## LaPt₄Y₂ (No. 71)
DFT (r2SCAN) results
average imaginary part of the interband relative permittivity (800–2500 nm): 29

## Co₂GaMg₂ (No. 127)
DFT (r2SCAN) results
absolute value of eQV_zz/h at the cobalt nucleus: 54.9 MHz
highest nuclear quadrupole resonance frequency of cobalt: 11.7 MHz
principal EFG component Vzz at the Ga site: 11.7 ×10²¹ V/m²
EFG asymmetry parameter η at the Ga site: 0.00
absolute value of eQV_zz/h at the gallium nucleus: 48.6 MHz
highest nuclear quadrupole resonance frequency of gallium: 24.3 MHz